r2SCAN+rVV10 run on Ag2HgSnTeSe3 in Cm finished: rigidity modulus = 12 GPa, E = 32 GPa
r²SCAN run on Pd₄Ag₃ in R3̄m finished: rigidity modulus = 50 GPa, E = 134 GPa
r²SCAN run on Mn3SiC in Cmcm finished: rigidity modulus = 91 GPa, E = 235 GPa
r2SCAN+rVV10 run on wurtzite-derived Mg₂SbN₃ finished: rigidity modulus = 64 GPa, E = 164 GPa
r2SCAN+rVV10 run on Ba₁₂Pt₅Ag in C2/m finished: rigidity modulus = 6 GPa, E = 17 GPa
r²SCAN run on GaCrO3 in C2/m finished: rigidity modulus = 81 GPa, E = 212 GPa
r²SCAN run on Y₂AsS in R3̄m finished: rigidity modulus = 59 GPa, E = 144 GPa
r²SCAN run on LiNd₂S₃ in C2/m finished: rigidity modulus = 36 GPa, E = 91 GPa
r²SCAN run on Nb₃AlC₂ in P6₃/mmc finished: rigidity modulus = 148 GPa, E = 361 GPa
r²SCAN run on ordered AgGaSe₁.₅S₀.₅ in C2 finished: rigidity modulus = 18 GPa, E = 48 GPa
r2SCAN+U run on Zn₂Mo₃O₈ in P6₃mc finished: rigidity modulus = 75 GPa, E = 200 GPa
r²SCAN run on ScTi₂O₅ in Cmcm finished: rigidity modulus = 73 GPa, E = 192 GPa